Simulation summary

PBEsol run on Mo₃Si (Pm3̄n), O atoms randomly occupying interstitial sites, 12.0 per 100 lattice sites (remark: the interstitials may not be on their most stable site) finished: shortest O–O distance = 2.32 Å, smallest separation between any oxygen atom and its nearest silicon neighbour = 1.68 Å, smallest separation between any oxygen atom and its nearest molybdenum neighbour = 1.99 Å, shortest Si–Si distance = 3.67 Å, smallest separation between any silicon atom and its nearest molybdenum neighbour = 2.46 Å, shortest Mo–Mo distance = 2.27 Å